Calculated properties

According to rev-vdW-DF2, the band of the antisymmetric deformation of SiH3 bonded to Ge (4 modes per cell) at the reacting site after the step Si2H6(g) → SiH3* + SiH3* (at neighbouring atoms of two dimers in one row (bare Ge and bare Ge)) on Si(001)-2×1 with adsorbed H on all spectator sites (2.4 nm² surface cell) (remark: the product may have lower forms) has an intensity-weighted ⟨ν̃_harm⟩ of 902 cm⁻¹.
At the rev-vdW-DF2 level, the band of the N-C stretch of CH2 bonded to C and N (mixed with the N-C stretch of CH3 bonded to N; skeletal bend at Hf bonded to three N and O; one mode per cell) at the reacting site before the step O-H* + O-Hf(NEtMe)3* → (O)2Hf(NEtMe)2* + HNEtMe (earlier: Hf(NEtMe)4 binds at O-H and loses NEtMe as HNEtMe) on amorphous SiO2 with a surface OH density of 4.1 nm⁻² (1.5 nm² surface cell) (remark: such values missed their lab check in r2SCAN+rVV10; one small patch, and a learned potential made the glass) shows a vibrational frequency in the harmonic approximation of 1143 cm⁻¹.